Calculated properties

| crystal | system | functional | remark | log10 of the fractional coverage of physisorbed or chemisorbed intact molecules in equilibrium with the gas at 250 °C, not counting reactions |
|---|---|---|---|---|
| amorphous HfO2 with 6.7 OH per nm² | GaCl3 adsorbed on a full inhibitor layer of aniline (bound by aniline + OH* → C6H6N* + H2O; 4.2 per nm²), less one molecule per cell,, 1.19 nm² cell, gas at 10 Pa | transition-state theory on optB88-vdW//r2SCAN+rVV10 | not checked against measurements; one patch of a glass that a learned potential made; with estimated vibrations | -2.2 |